Computed values

compound; space group; system; theory; result; expt.
Y4Ni4Si7; Cmcm; -; DFT (r2SCAN); magnetic moment 0.00 μB per atom; -
AcTe; Pm-3m; -; DFT (PBE); magnetic moment 0.15 μB per atom; -
ordered Sn0.5Si1.5Te3; R-3m; -; DFT (PBE); "density 2.72 g/cm³; energy above competing phases 45 meV/atom; cohesive energy 3.19 eV/atom"; -
Mn2PtTe3I2; P63/mmc; -; r2SCAN+rVV10; magnetic moment 0.00 μB per atom; -
LiInSi2Se6; Cc; -; r2SCAN+rVV10; "density 4.12 g/cm³; energy above competing phases 18 meV/atom; cohesive energy 3.71 eV/atom"; -
Pd3AsSe5; P31m; -; DFT (r2SCAN); "density 7.30 g/cm³; energy above competing phases 57 meV/atom; cohesive energy 3.38 eV/atom; states at Fermi level 0.24 per eV per atom"; -
vanadium(IV) oxide(M1); P21/c; -; r2SCAN+U; density 4.65 g/cm³; density = 4.65 g/cm³
AsCl9; C2/c; -; r2SCAN+D3; density 2.17 g/cm³; -
SrCu2O3; Cmmm; -; DFT (r2SCAN); calculated least direct gap 1.35 eV; -
MgZr2Ni2; P4/mbm; compare: mixture; DFT-LDA; calculated band gap in LDA 0.00 eV; -
Mn3NiZnGa; Amm2; -; DFT (r2SCAN); magnetic moment 2.02 μB per atom; -
Ba2CrOsO6; P-6m2; -; r2SCAN linear response, Monte Carlo; Néel temperature by linear response 564 K; -